regular C-O bond adjacent to the SiO2/4H-SiC(1-100) interface, 0.4 Å into the amorphous SiO2 from interface 1, total charge 0, reaction: C-O + H2O → C-OH + H-O by r2SCAN + harmonic transition-state theory (remark: one path at one site in one model; may include a change elsewhere in the stack; the reactants have a lower arrangement; only H's modes are counted, with one too many at the saddle; no tunnelling; not checked against measurements) → kinetic isotope effect on the forward rate, hydrogen over deuterium (at 125 °C) 1.4, kinetic isotope effect on the forward rate, hydrogen over deuterium (at 400 °C) 1.2